{"compound": "RhLaO3", "space_group": "Cmcm", "system": "temperature: 300, mass of: La, mass: 89.0", "method": "Boltzmann equation in PET-MAD, on a structure that the potential relaxed and DFT didn't, with La's mass set to 89", "average κ_L at 300 K (MLIP, BTE, one element's mass modified) [W/(m·K)]": 18.54, "lattice thermal conductivity along the most conductive direction at 300 K from the Boltzmann transport equation (machine-learned potential, atomic mass of one element changed) [W/(m·K)]": 24.44, "smallest principal value of the MLIP-based BTE lattice thermal conductivity tensor at 300 K with the mass of one element artificially altered [W/(m·K)]": 13.11, "lattice thermal conductivity anisotropy ratio κ_max/κ_min at 300 K (BTE, machine-learned potential, one element's mass changed)": 1.86, "average κ_L at 300 K without isotope scattering (MLIP, BTE, one element's mass altered) [W/(m·K)]": 18.56, "mean relative phonon linewidth at 300 K (BTE, machine-learning potential, one element's mass changed) [%]": 0.99}
{"compound": "Mn2AlHfSiN5", "space_group": "P21", "system": "temperature: 300, grain: 20, mass of: Hf, mass: 40.0", "method": "Boltzmann equation in PET-OMat, on a structure that the potential relaxed and DFT didn't, with Hf's mass set to 40", "remark": "without scattering by spins", "average κ_L at 300 K (MLIP, BTE, one element's mass modified) [W/(m·K)]": 13.43, "lattice thermal conductivity along the most conductive direction at 300 K from the Boltzmann transport equation (machine-learned potential, atomic mass of one element changed) [W/(m·K)]": 14.62, "smallest principal value of the MLIP-based BTE lattice thermal conductivity tensor at 300 K with the mass of one element artificially altered [W/(m·K)]": 11.73, "lattice thermal conductivity anisotropy ratio κ_max/κ_min at 300 K (BTE, machine-learned potential, one element's mass changed)": 1.25, "average κ_L at 300 K without isotope scattering (MLIP, BTE, one element's mass altered) [W/(m·K)]": 13.45, "lattice thermal conductivity along the a axis at 300 K from the Boltzmann transport equation using a machine learning interatomic potential, with the mass of one element altered [W/(m·K)]": 14.48}
{"compound": "InCo4LiO8", "space_group": "F-43m", "system": "temperature: 300, mass of: In, mass: 69.7", "method": "Boltzmann equation in PET-MAD, on a structure that the potential relaxed and DFT didn't, with In's mass set to 69.7", "average κ_L at 300 K (MLIP, BTE, one element's mass modified) [W/(m·K)]": 33.52, "lattice thermal conductivity along the most conductive direction at 300 K from the Boltzmann transport equation (machine-learned potential, atomic mass of one element changed) [W/(m·K)]": 33.52, "smallest principal value of the MLIP-based BTE lattice thermal conductivity tensor at 300 K with the mass of one element artificially altered [W/(m·K)]": 33.52, "lattice thermal conductivity anisotropy ratio κ_max/κ_min at 300 K (BTE, machine-learned potential, one element's mass changed)": 1.00, "average κ_L at 300 K without isotope scattering (MLIP, BTE, one element's mass altered) [W/(m·K)]": 33.66, "mean relative phonon linewidth at 300 K (BTE, machine-learning potential, one element's mass changed) [%]": 0.50}
{"compound": "BiGa2NaKSb7", "space_group": "Pmn21", "system": "temperature: 300, mass of: Bi, mass: 121.8", "method": "Boltzmann equation in PET-MAD, on a structure that the potential relaxed and DFT didn't, with Bi's mass set to 121.8", "average κ_L at 300 K (MLIP, BTE, one element's mass modified) [W/(m·K)]": 0.57, "lattice thermal conductivity along the most conductive direction at 300 K from the Boltzmann transport equation (machine-learned potential, atomic mass of one element changed) [W/(m·K)]": 1.12, "smallest principal value of the MLIP-based BTE lattice thermal conductivity tensor at 300 K with the mass of one element artificially altered [W/(m·K)]": 0.28, "lattice thermal conductivity anisotropy ratio κ_max/κ_min at 300 K (BTE, machine-learned potential, one element's mass changed)": 4.06, "average κ_L at 300 K without isotope scattering (MLIP, BTE, one element's mass altered) [W/(m·K)]": 0.57, "mean relative phonon linewidth at 300 K (BTE, machine-learning potential, one element's mass changed) [%]": 4.00}
{"compound": "Zn2GeP2Se", "space_group": "I-4m2", "system": "temperature: 300, mass of: P, mass: 79.0", "method": "Boltzmann equation in PET-MAD, on a structure that the potential relaxed and DFT didn't, with P's mass set to 79", "average κ_L at 300 K (MLIP, BTE, one element's mass modified) [W/(m·K)]": 21.06, "lattice thermal conductivity along the most conductive direction at 300 K from the Boltzmann transport equation (machine-learned potential, atomic mass of one element changed) [W/(m·K)]": 23.99, "smallest principal value of the MLIP-based BTE lattice thermal conductivity tensor at 300 K with the mass of one element artificially altered [W/(m·K)]": 15.20, "lattice thermal conductivity anisotropy ratio κ_max/κ_min at 300 K (BTE, machine-learned potential, one element's mass changed)": 1.58, "average κ_L at 300 K without isotope scattering (MLIP, BTE, one element's mass altered) [W/(m·K)]": 22.13, "mean relative phonon linewidth at 300 K (BTE, machine-learning potential, one element's mass changed) [%]": 0.61}
{"compound": "TaLiO2", "space_group": "P63/mmc", "system": "temperature: 300, mass of: Li, mass: 1.0", "method": "Boltzmann equation in PET-MAD, on a structure that the potential relaxed and DFT didn't, with Li's mass set to 1", "average κ_L at 300 K (MLIP, BTE, one element's mass modified) [W/(m·K)]": 63.58, "lattice thermal conductivity along the most conductive direction at 300 K from the Boltzmann transport equation (machine-learned potential, atomic mass of one element changed) [W/(m·K)]": 89.16, "smallest principal value of the MLIP-based BTE lattice thermal conductivity tensor at 300 K with the mass of one element artificially altered [W/(m·K)]": 12.43, "lattice thermal conductivity anisotropy ratio κ_max/κ_min at 300 K (BTE, machine-learned potential, one element's mass changed)": 7.17, "average κ_L at 300 K without isotope scattering (MLIP, BTE, one element's mass altered) [W/(m·K)]": 63.66, "mean relative phonon linewidth at 300 K (BTE, machine-learning potential, one element's mass changed) [%]": 1.12}
{"compound": "In2Si2O7", "space_group": "Fd-3m", "system": "temperature: 300, mass of: In, mass: 27.0", "method": "Boltzmann equation in PET-MAD, on a structure that the potential relaxed and DFT didn't, with In's mass set to 27", "average κ_L at 300 K (MLIP, BTE, one element's mass modified) [W/(m·K)]": 5.12, "lattice thermal conductivity along the most conductive direction at 300 K from the Boltzmann transport equation (machine-learned potential, atomic mass of one element changed) [W/(m·K)]": 5.12, "smallest principal value of the MLIP-based BTE lattice thermal conductivity tensor at 300 K with the mass of one element artificially altered [W/(m·K)]": 5.12, "lattice thermal conductivity anisotropy ratio κ_max/κ_min at 300 K (BTE, machine-learned potential, one element's mass changed)": 1.00, "average κ_L at 300 K without isotope scattering (MLIP, BTE, one element's mass altered) [W/(m·K)]": 5.13, "mean relative phonon linewidth at 300 K (BTE, machine-learning potential, one element's mass changed) [%]": 3.63}
{"compound": "HfSnO4", "space_group": "P2/m", "system": "temperature: 300, mass of: Hf, mass: 118.7", "method": "Boltzmann equation in PET-MAD, on a structure that the potential relaxed and DFT didn't, with Hf's mass set to 118.7", "average κ_L at 300 K (MLIP, BTE, one element's mass modified) [W/(m·K)]": 24.33, "lattice thermal conductivity along the most conductive direction at 300 K from the Boltzmann transport equation (machine-learned potential, atomic mass of one element changed) [W/(m·K)]": 29.71, "smallest principal value of the MLIP-based BTE lattice thermal conductivity tensor at 300 K with the mass of one element artificially altered [W/(m·K)]": 20.16, "lattice thermal conductivity anisotropy ratio κ_max/κ_min at 300 K (BTE, machine-learned potential, one element's mass changed)": 1.47, "average κ_L at 300 K without isotope scattering (MLIP, BTE, one element's mass altered) [W/(m·K)]": 24.83, "mean relative phonon linewidth at 300 K (BTE, machine-learning potential, one element's mass changed) [%]": 1.09}
{"compound": "NiHgO2", "space_group": "R-3m", "system": "temperature: 300, mass of: Hg, mass: 63.5", "method": "Boltzmann equation in PET-OMat, on a structure that the potential relaxed and DFT didn't, with Hg's mass set to 63.5", "average κ_L at 300 K (MLIP, BTE, one element's mass modified) [W/(m·K)]": 20.25, "lattice thermal conductivity along the most conductive direction at 300 K from the Boltzmann transport equation (machine-learned potential, atomic mass of one element changed) [W/(m·K)]": 30.01, "smallest principal value of the MLIP-based BTE lattice thermal conductivity tensor at 300 K with the mass of one element artificially altered [W/(m·K)]": 15.37, "lattice thermal conductivity anisotropy ratio κ_max/κ_min at 300 K (BTE, machine-learned potential, one element's mass changed)": 1.95, "average κ_L at 300 K without isotope scattering (MLIP, BTE, one element's mass altered) [W/(m·K)]": 20.57, "mean relative phonon linewidth at 300 K (BTE, machine-learning potential, one element's mass changed) [%]": 1.82}
{"compound": "Al2AgKO4", "space_group": "P-3m1", "system": "temperature: 300, mass of: K, mass: 23.0", "method": "Boltzmann equation in PET-MAD, on a structure that the potential relaxed and DFT didn't, with K's mass set to 23", "average κ_L at 300 K (MLIP, BTE, one element's mass modified) [W/(m·K)]": 22.72, "lattice thermal conductivity along the most conductive direction at 300 K from the Boltzmann transport equation (machine-learned potential, atomic mass of one element changed) [W/(m·K)]": 28.81, "smallest principal value of the MLIP-based BTE lattice thermal conductivity tensor at 300 K with the mass of one element artificially altered [W/(m·K)]": 10.55, "lattice thermal conductivity anisotropy ratio κ_max/κ_min at 300 K (BTE, machine-learned potential, one element's mass changed)": 2.73, "average κ_L at 300 K without isotope scattering (MLIP, BTE, one element's mass altered) [W/(m·K)]": 23.37, "mean relative phonon linewidth at 300 K (BTE, machine-learning potential, one element's mass changed) [%]": 1.11}
{"compound": "Pt2GeP2S", "space_group": "P21", "system": "temperature: 300, mass of: Ge, mass: 31.0", "method": "Boltzmann equation in PET-MAD, on a structure that the potential relaxed and DFT didn't, with Ge's mass set to 31", "average κ_L at 300 K (MLIP, BTE, one element's mass modified) [W/(m·K)]": 33.06, "lattice thermal conductivity along the most conductive direction at 300 K from the Boltzmann transport equation (machine-learned potential, atomic mass of one element changed) [W/(m·K)]": 33.53, "smallest principal value of the MLIP-based BTE lattice thermal conductivity tensor at 300 K with the mass of one element artificially altered [W/(m·K)]": 32.36, "lattice thermal conductivity anisotropy ratio κ_max/κ_min at 300 K (BTE, machine-learned potential, one element's mass changed)": 1.04, "average κ_L at 300 K without isotope scattering (MLIP, BTE, one element's mass altered) [W/(m·K)]": 33.90, "mean relative phonon linewidth at 300 K (BTE, machine-learning potential, one element's mass changed) [%]": 0.26}
{"compound": "AcAl2LaO6", "space_group": "Fm-3m", "system": "temperature: 300, mass of: Ac, mass: 144.2", "method": "Boltzmann equation in PET-MAD, on a structure that the potential relaxed and DFT didn't, with Ac's mass set to 144.2", "average κ_L at 300 K (MLIP, BTE, one element's mass modified) [W/(m·K)]": 10.50, "lattice thermal conductivity along the most conductive direction at 300 K from the Boltzmann transport equation (machine-learned potential, atomic mass of one element changed) [W/(m·K)]": 10.50, "smallest principal value of the MLIP-based BTE lattice thermal conductivity tensor at 300 K with the mass of one element artificially altered [W/(m·K)]": 10.50, "lattice thermal conductivity anisotropy ratio κ_max/κ_min at 300 K (BTE, machine-learned potential, one element's mass changed)": 1.00, "average κ_L at 300 K without isotope scattering (MLIP, BTE, one element's mass altered) [W/(m·K)]": 10.77, "mean relative phonon linewidth at 300 K (BTE, machine-learning potential, one element's mass changed) [%]": 1.88}
{"compound": "HgAs2O6", "space_group": "P-31m", "system": "temperature: 300, grain: 50, mass of: Hg, mass: 24.0", "method": "Boltzmann equation in PET-MAD, on a structure that the potential relaxed and DFT didn't, with Hg's mass set to 24", "average κ_L at 300 K (MLIP, BTE, one element's mass modified) [W/(m·K)]": 13.80, "lattice thermal conductivity along the most conductive direction at 300 K from the Boltzmann transport equation (machine-learned potential, atomic mass of one element changed) [W/(m·K)]": 17.95, "smallest principal value of the MLIP-based BTE lattice thermal conductivity tensor at 300 K with the mass of one element artificially altered [W/(m·K)]": 5.50, "lattice thermal conductivity anisotropy ratio κ_max/κ_min at 300 K (BTE, machine-learned potential, one element's mass changed)": 3.27, "average κ_L at 300 K without isotope scattering (MLIP, BTE, one element's mass altered) [W/(m·K)]": 13.81, "mean relative phonon linewidth at 300 K (BTE, machine-learning potential, one element's mass changed) [%]": 1.28}
{"compound": "ZnSiP2", "space_group": "I-42d", "system": "temperature: 300, mass of: Si, mass: 65.4", "method": "Boltzmann equation in PET-MAD, on a structure that the potential relaxed and DFT didn't, with Si's mass set to 65.4", "average κ_L at 300 K (MLIP, BTE, one element's mass modified) [W/(m·K)]": 35.17, "lattice thermal conductivity along the most conductive direction at 300 K from the Boltzmann transport equation (machine-learned potential, atomic mass of one element changed) [W/(m·K)]": 35.43, "smallest principal value of the MLIP-based BTE lattice thermal conductivity tensor at 300 K with the mass of one element artificially altered [W/(m·K)]": 34.65, "lattice thermal conductivity anisotropy ratio κ_max/κ_min at 300 K (BTE, machine-learned potential, one element's mass changed)": 1.02, "average κ_L at 300 K without isotope scattering (MLIP, BTE, one element's mass altered) [W/(m·K)]": 36.73, "mean relative phonon linewidth at 300 K (BTE, machine-learning potential, one element's mass changed) [%]": 0.80}
{"compound": "GaZn6CuS8", "space_group": "P-42m", "system": "temperature: 300, mass of: S, mass: 9.0", "method": "Boltzmann equation in PET-MAD, on a structure that the potential relaxed and DFT didn't, with S's mass set to 9", "average κ_L at 300 K (MLIP, BTE, one element's mass modified) [W/(m·K)]": 16.85, "lattice thermal conductivity along the most conductive direction at 300 K from the Boltzmann transport equation (machine-learned potential, atomic mass of one element changed) [W/(m·K)]": 18.25, "smallest principal value of the MLIP-based BTE lattice thermal conductivity tensor at 300 K with the mass of one element artificially altered [W/(m·K)]": 16.15, "lattice thermal conductivity anisotropy ratio κ_max/κ_min at 300 K (BTE, machine-learned potential, one element's mass changed)": 1.13, "average κ_L at 300 K without isotope scattering (MLIP, BTE, one element's mass altered) [W/(m·K)]": 17.52, "mean relative phonon linewidth at 300 K (BTE, machine-learning potential, one element's mass changed) [%]": 1.22}
{"compound": "CdInPS", "space_group": "P3m1", "system": "temperature: 300, mass of: Cd, mass: 200.6", "method": "Boltzmann equation in PET-MAD, on a structure that the potential relaxed and DFT didn't, with Cd's mass set to 200.6", "average κ_L at 300 K (MLIP, BTE, one element's mass modified) [W/(m·K)]": 13.31, "lattice thermal conductivity along the most conductive direction at 300 K from the Boltzmann transport equation (machine-learned potential, atomic mass of one element changed) [W/(m·K)]": 14.36, "smallest principal value of the MLIP-based BTE lattice thermal conductivity tensor at 300 K with the mass of one element artificially altered [W/(m·K)]": 11.23, "lattice thermal conductivity anisotropy ratio κ_max/κ_min at 300 K (BTE, machine-learned potential, one element's mass changed)": 1.28, "average κ_L at 300 K without isotope scattering (MLIP, BTE, one element's mass altered) [W/(m·K)]": 13.76, "mean relative phonon linewidth at 300 K (BTE, machine-learning potential, one element's mass changed) [%]": 0.71}